| compound | symmetry | system | functional | remark | work function φ [eV] |
|---|---|---|---|---|---|
| Nb4SiBi2 | I4/mcm | (101) surface, 11.1 Å film | r2SCAN | - | 3.95 |
| InAsS3 | - | Si substituting for As in a sheet, 1 in 4 | PBEsol | doubtful | 5.06 |
| AlInSc4 | P-6m2 | (11-20) facet, 4.9 Å film | PBEsol | - | 3.55 |
| S2SeY4 | R-3m | (11-20) facet, 5.8 Å film | HSE06 | - | 2.68 |
| Ni3Ti-type Pt3Zr | - | (0001) facet, 16.2 Å film | r2SCAN | doubtful: the differences between the cells may be largely numerical noise or rounding | 4.99 |
| MoReS3Te | Pm | two-dimensional crystal, 5 layers | HISS | doubtful | 3.92 |
| SZr3 | Cmcm | (010) facet, 15.0 Å film | PBEsol | - | 4.01 |
| Sb3Se2Te2 | C2/m | (010) facet, 10.7 Å film | HSE06 | doubtful | 4.45 |
| Ta4GaAlC2 | P-6m2 | (11-20) surface, 7.7 Å film | HISS | - | 3.86 |
| IrLi2Si3 | P63/mmc | (10-10) facet, 4.3 Å film | HSE12 | - | 4.23 |
| Ir2La3PtSn3 | P-62m | (10-10) facet, 13.0 Å film | r2SCAN+SOC | - | 2.75 |
| FePt2Zn | P4/mmm | (110) facet, 7.8 Å film | r2SCAN | - | 4.86 |
| Nb2Se | - | (100) film, about 14 Å thick, with Sb for the outermost Nb | PBEsol | - | 4.19 |
| MoNb6Ru | I4/mmm | (100) facet, 11.3 Å film | HSE06 | - | 4.42 |
| Sr4Pt2Au | R-3m | (10-11) surface, 8.8 Å film | r2SCAN+rVV10 | - | 2.72 |
| Ca2Ir2La3 | C2/m | (110) facet, 3.7 Å film | TASK | - | 2.14 |
| In5Mg4Zn | P4/mmm | (110) facet, 6.7 Å film | HSE06 | - | 3.93 |
| NbNiTi | Ima2 | (010) facet, 12.1 Å film | HLE17 | - | 3.76 |
| CoIrScSn | F-43m | (110) facet, 4.4 Å film | r2SCAN+rVV10 | - | 3.69 |
| Ba2TaAs3 | - | (100) film, about 13 Å thick (on the ordered crystal's own axes), with Sb for the outermost As | PBEsol | - | 2.73 |
| Ba2In6Sn | P-3m1 | (11-20) facet, 13.5 Å film | r2SCAN | - | 3.71 |
| ScTiNi | Pnma | (001) surface, 7.3 Å film | PBEsol | - | 3.06 |
| Cu2MgPtSc4 | R-3m | (10-10) facet, 6.7 Å film | r2SCAN | - | 3.38 |
| CuHfPd2 | - | (100)-cut slab, about 8 Å thick ({110} on the underlying tetragonal axes) | r2SCAN | - | 4.29 |